Task: estimate the DFT-PBEsol result for β-Mn-type Mo$_3$Al$_2$C (ε$_{biax}$ = +1.5% in the (110) plane).
Answer: density of states within about 0.4 eV of the Fermi energy 0.658 states/eV per atom, energy relative to the unstrained structure 6.144 meV per atom and average of the two in-plane principal stresses (tension taken as positive) 5.121 GPa

Q: What does DFT-PBEsol give for Ca$_4$FeNi$_2$C$_5$ [C2/m, #12] (remark: not the ground state)?
A: The density of states within about 0.4 eV of the Fermi energy is 0.451 states/eV per atom, the spin polarisation of the electronic states near the Fermi level is -48.28 % and the highest spin magnetic moment among all atomic sites is 1.526 μB.

Task: estimate the r2SCAN+rVV10 result for Ag$_2$InNiF$_8$ [P2/m, #10].
Answer: density of states within about 0.4 eV of the Fermi energy 0.392 states/eV per atom, spin polarisation of the electronic states near the Fermi level 47.82 % and highest spin magnetic moment among all atomic sites 1.462 μB

Task: estimate the DFT-r2SCAN result for Y$_6$As$_5$S [C2/m, #12] ((001)-plane biaxial strain: +3%, cell clamped out of plane).
Answer: density of states within about 0.4 eV of the Fermi energy 0.176 states/eV per atom, energy relative to the unstrained structure 25.06 meV per atom and average of the two in-plane principal stresses (tension taken as positive) 5.282 GPa

Q: What does DFT-PBEsol give for Co$_3$Pt$_8$ [C2/m, #12]?
A: The density of states within about 0.4 eV of the Fermi energy is 1.149 states/eV per atom, the spin polarisation of the electronic states near the Fermi level is -37.62 % and the highest spin magnetic moment among all atomic sites is 2.055 μB.

Q: What does BLYP give for YbFe2Ge2 [I4/mmm] (spins ferromagnetic) (remark: 4f moments left out)?
A: The density of states within about 0.4 eV of the Fermi energy is 0.853 states/eV per atom, the spin polarisation of the electronic states near the Fermi level is -29.78 % and the highest spin magnetic moment among all atomic sites is 1.748 μB.

Q: What does optB88-vdW give for Ir$_3$CuZn$_4$ [Cmcm, #63]?
A: The density of states within about 0.4 eV of the Fermi energy is 0.425 states/eV per atom.

Q: What does DFT-r2SCAN give for La$_6$Co$_2$Pd [P-31c, #163]?
A: The density of states within about 0.4 eV of the Fermi energy is 1.014 states/eV per atom and the E$_{rel}$ (reference: P-31m ordering, 67% unlike pairs) is -1.066 meV per atom.

Q: What does DFT-r2SCAN give for HfTi$_2$Zn$_2$Al$_2$ [C2/m, #12]?
A: The density of states within about 0.4 eV of the Fermi energy is 0.694 states/eV per atom and the energy relative to the Cmmm ordering is 1.081 meV per atom.

Q: What does DFT-r2SCAN give for BaAu$_2$ [Imma, #74] (constrained to the BaHg$_2$ lattice)?
A: The density of states within about 0.4 eV of the Fermi energy is 0.313 states/eV per atom, the G$_{Hill}$ is 13.19 GPa, the E$_{Hill}$ is 33.71 GPa, the Poisson's ratio (Hill) is 0.278, the longitudinal sound speed in the polycrystalline material is 2.143 km s⁻¹ and the polycrystalline transverse sound velocity is 1.188 km s⁻¹.

Q: What does SCAN give for HfPd9Sn2 [P4/mmm]?
A: The density of states within about 0.4 eV of the Fermi energy is 0.266 states/eV per atom.

Q: What does BEEF-vdW give for ordered Y$_3$Ag$_2$Al$_{0.5}$Ga$_{0.5}$ [C2/m, #12] (ε$_{biax}$ = +1.6% in the (010) plane)?
A: The density of states within about 0.4 eV of the Fermi energy is 0.915 states/eV per atom.

Task: estimate the BEEF-vdW result for TaNb$_2$SiC$_4$ [P3m1, #156] (P3m1 ordering, 10% unlike pairs).
Answer: density of states within about 0.4 eV of the Fermi energy 0.425 states/eV per atom

Q: What does DFT-HSE06 give for Ag$_4$In$_3$Sn$_3$ [P2/c, #13]?
A: The density of states within about 0.4 eV of the Fermi energy is 0.343 states/eV per atom.

Q: What does TPSS give for Fe6IrPtAl8 [I4/mmm]?
A: The density of states within about 0.4 eV of the Fermi energy is 0.782 states/eV per atom, the spin polarisation of the electronic states near the Fermi level is -47.88 % and the highest spin magnetic moment among all atomic sites is 0.731 μB.

Task: estimate the DFT-r2SCAN result for HfNbTaTiC4 [P-1] (-1.6% biaxial strain in the (100) plane).
Answer: density of states within about 0.4 eV of the Fermi energy 0.270 states/eV per atom, energy relative to the unstrained structure 11.48 meV per atom and average of the two in-plane principal stresses (tension taken as positive) -10.51 GPa

Task: estimate the DFT-r2SCAN result for silver aluminum ditelluride (AgAlTe$_2$) [Amm2, #38].
Answer: density of states within about 0.4 eV of the Fermi energy 0.146 states/eV per atom

Task: estimate the DFT-PBEsol result for Ti$_2$TaW$_5$ [P4$_2$/mmc, #131].
Answer: density of states within about 0.4 eV of the Fermi energy 1.011 states/eV per atom

Task: estimate the DFT (LDA) result for Nb$_4$CuTe$_8$ [F-43m, #216].
Answer: density of states within about 0.4 eV of the Fermi energy 0.837 states/eV per atom

Task: estimate the DFT-HSE06 result for Co$_6$LiZnGa$_4$ [I4/mmm, #139] (ε$_{biax}$ = +1% in the (100) plane).
Answer: density of states within about 0.4 eV of the Fermi energy 0.287 states/eV per atom, energy relative to the unstrained structure 2.427 meV per atom and average of the two in-plane principal stresses (tension taken as positive) 3.336 GPa

Task: estimate the OFR2 result for Mn$_3$Fe$_3$Pt$_2$Ni$_4$ [P2/m, #10].
Answer: density of states within about 0.4 eV of the Fermi energy 0.720 states/eV per atom, spin polarisation of the electronic states near the Fermi level -28.26 % and highest spin magnetic moment among all atomic sites 3.531 μB

Q: What does DFT (LDA) give for PtAg$_3$Au$_3$In$_5$ [P3m1, #156]?
A: The density of states within about 0.4 eV of the Fermi energy is 0.404 states/eV per atom.

Task: estimate the rVV10 result for RuMoS$_4$Cl [P4/nmm, #129].
Answer: density of states within about 0.4 eV of the Fermi energy 0.688 states/eV per atom

Q: What does SOGGA give for BaCa$_2$Ag$_3$O$_6$ [C2/m, #12] (constrained to the BaSr$_2$Ag$_3$O$_6$ lattice)?
A: The density of states within about 0.4 eV of the Fermi energy is 0.174 states/eV per atom.